DFT results

Co2Ga3Mn in P4/mmm, No. 123, (110) biaxial strain, ε = -3.6% by HSE06 hybrid DFT (remark: doubtful: the cell isn't fully relaxed) → total magnetic moment per atom 0.89 μB/atom
Cl6KMnSc in P312, No. 149 by DFT-LDA → total magnetic moment per atom 0.56 μB/atom
Au2EuP2Sr in Imm2, No. 44 by HSE06 hybrid DFT → total magnetic moment per atom 1.17 μB/atom
EuCa3Zn2 in P4mm by HSE06 hybrid DFT → total magnetic moment per atom 1.22 μB/atom